Computed values

sodium silver gallium oxide NaAgGa<sub>2</sub>O<sub>4</sub> (Pc)
functional: HSE
calculated energy band gap: 2.60 eV

rubidium lithium zinc oxide RbLiZn<sub>2</sub>O<sub>3</sub> (P4<sub>2</sub>/mnm)
functional: r²SCAN
mass density: 4.96 g/cm^3
decomposition energy (negative if stable): -14 meV atom⁻¹
cohesion energy: 3.65 eV/atom

neodymium scandium oxide NdScO<sub>3</sub> (Pnma)
functional: HSE
HSE06 BTE lattice thermal conductivity κ<sub>L</sub> in the best-conducting direction at room temperature: 5.52 W m⁻¹ K⁻¹

mazorite (Ba<sub>3</sub>(PO<sub>4</sub>)<sub>2</sub>)
functional: DD-r2SCANH with spin-orbit coupling
calculated energy band gap: 8.85 eV

hafnium tin oxide Hf<sub>6</sub>Sn<sub>2</sub>O (P4/mnc)
functional: r²SCAN
bulk elastic modulus: 135 GPa

copper gallium telluride Cu<sub>2</sub>GaTe<sub>3</sub> (Cc)
functional: r²SCAN
remark: metallic, and in good metals electrons carry most of the heat
average sound velocity v<sub>m</sub>: 2.02 km/s
fastest elastic wave speed in any crystal direction: 3.99 km/s
minimum sound velocity over all directions: 1.39 km/s
polycrystalline acoustic impedance: 22.5 MRayl
Cahill minimum thermal conductivity κ<sub>min</sub> at room temperature: 0.44 W m⁻¹ K⁻¹

Ta-Cu compound Ta<sub>3</sub>Cu<sub>2</sub> (I4/mmm)
functional: r²SCAN
ΔE<sub>f</sub>: 0.03 eV/atom

barium aluminum germanide Ba<sub>2</sub>AlGe<sub>2</sub> (Ibam), (010) face
functional: r²SCAN
specific surface energy: 0.35 J m-2

lithium calcium copper nitride LiCa<sub>2</sub>CuN<sub>2</sub> (P4<sub>2</sub>/mnm), (112) face
functional: r²SCAN
specific surface energy: 1.23 J m-2

MgNiAl3 (P21/m), (001) surface, no spin
functional: r²SCAN
work function: 3.95 eV

thallium manganese oxide Tl<sub>3</sub>MnO<sub>6</sub> (R-3)
functional: r²SCAN
rigidity modulus: 33 GPa
Young modulus: 91 GPa

copper cadmium oxide Cu<sub>2</sub>CdO<sub>4</sub> (I4<sub>1</sub>/a)
functional: Meep, on r2SCAN with the gap of HSE06
wire grid polarizer contrast ratio at 193 nm: 14.5 dB
wire-grid transmittance T at λ = 193 nm: 30 %

yttrium copper silicide Y<sub>2</sub>Cu<sub>2</sub>Si<sub>3</sub> (Cmcm), spin-orbit: if heavy
functional: r2SCAN with the coupling to phonons
Sommerfeld constant from r2SCAN with any spin-orbit coupling correction included: 7.46 mJ/(mol K²)

copper mercury telluride CuHg<sub>2</sub>Te<sub>3</sub> (Imm2)
functional: Meep, on r2SCAN+rVV10
wire grid polarizer contrast ratio at 365 nm: 17.4 dB
wire-grid transmittance T at λ = 365 nm: 69 %

iron niobium telluride FeNbTe<sub>3</sub> (P2<sub>1</sub>/m)
functional: Boltzmann equation in r2SCAN+rVV10
remark: without scattering by spins
ratio of the largest to the smallest principal lattice thermal conductivity at room temperature in r2SCAN with van der Waals interactions: 7.2
lattice contribution to the thermal conductivity along the least conducting axis at room temperature, calculated by solving the BTE with the r²SCAN functional: 1.03 W m⁻¹ K⁻¹
BTE-calculated mean phonon thermal conductivity κ<sub>ph</sub> at room temperature using the r²SCAN functional: 4.32 W m⁻¹ K⁻¹

barium titanium oxide Ba<sub>2</sub>Ti<sub>6</sub>O<sub>13</sub> (C2/m)
functional: r2SCAN+U
mass density: 4.74 g/cm^3
decomposition energy (negative if stable): -5 meV atom⁻¹